Computed values

r²SCAN run on Ca5Au6Si4 (Cm) finished: E_form = -0.75 eV per atom
r²SCAN run on Y4Sc (I4/mmm) (remark: metallic, and in good metals electrons carry most of the heat) finished: bulk-to-shear modulus ratio = 1.53, longitudinal speed of sound = 4.29 km/s, transverse elastic wave velocity vt = 2.53 km/s, average acoustic velocity = 2.81 km/s, Debye characteristic temperature = 264 K, lower limit of lattice thermal conductivity = 0.52 W m⁻¹ K⁻¹
r2SCAN+U run on KZn2NpCl8 (R-3) finished: energy separation between the spin-up and spin-down valence band maxima = 0.97 eV, opposite-spin conduction band edge above the CBM = 0.81 eV
r²SCAN run on NaLi2PdCl6 (P1) finished: energy separation between the spin-up and spin-down valence band maxima = 0.84 eV, opposite-spin conduction band edge above the CBM = 0.14 eV
r²SCAN run on HeSiO2 (R-3c) finished: avg. Bader charge (He) = -0.01 e, avg. Bader charge (Si) = 3.38 e, avg. Bader charge (O) = -1.68 e
r2SCAN+U shifted to the HSE06 gap run on NiAu2AlO6 (C2/c) finished: refractive index in the long-wavelength limit = 2.60, high-frequency dielectric constant ε∞ = 6.75, optical constant n at 589 nm = 2.89, double refraction at long wavelengths = 0.500, Δn at 589 nm = 0.558, direct-transition absorption onset at α = 1 × 10⁴ cm⁻¹ = 2.35 eV
r²SCAN run on TiPt6Sb (P4/mmm) finished: ε2^inter(0.5 eV) = 39, ε2^inter(0.75 eV) = 29, ε2^inter(1 eV) = 31, ε2^inter(1.25 eV) = 31, ε2^inter(1.5 eV) = 34, ε2^inter(2 eV) = 33
r2SCAN+rVV10 run on KSn2Cl5 (I4/mcm) finished: splitting of the top two valence bands = 0.07 eV